Ir in Fm-3m, vacancy-trapped bromine
functional: PBEsol on rescaled r2SCAN geometries
remark: not checked against measurements; the small cell strains the interstitial, raising its energy
log10 of the vacancy concentration per host atom required to trap 50% of the Br at 100 °C: -117.2
log10 of the vacancy concentration per host atom required to trap 50% of the Br at 400 °C: -65.9
log10 of the vacancy concentration per host atom required to trap 50% of the Br at 800 °C: -42.1